{"formula": "dangling bond on an As atom back-bonded to one As, one Ga and one In, near the interface between Al₂O₃ and In₀.₅Ga₀.₅As(001) terminated by As", "case": "1.4 Å into the In0.5Ga0.5As from interface 2, the lower As-terminated (001) face of In0.5Ga0.5As against Al2O3, total charge 0, reaction: among the atoms of As-Cl + H2O, a step that breaks As-Cl, Al-O, Al-O and O-H and forms As-O, O-H, O-Al, Al-Cl and Al-O", "xc": "HSE06 hybrid DFT", "remark": "one path at one site in one model; an end point may not be fully relaxed; the path dips below its start; not checked against measurements", "E(initial) w.r.t. isolated passivated site (q = 0) + gas-phase H₂O [eV]": -0.47}
{"formula": "threefold-coordinated Ge with two Si and one Ge neighbours and an unpaired dangling bond, near SiO₂ on relaxed Si₀.₅Ge₀.₅(001)", "case": "1.4 Å into the Si0.5Ge0.5 from interface 1, total charge 0, reaction: Ge-F + H2O → Ge-OH + HF", "xc": "HISS", "remark": "one path at one site in one model; not checked against measurements", "E(initial) w.r.t. isolated passivated site (q = 0) + gas-phase H₂O [eV]": -0.07, "transition-state energy relative to the isolated neutral passivated site and gas-phase H₂O [eV]": 1.07, "relative energy of the final state (zero = neutral passivated site alone + H₂O gas) [eV]": 0.10}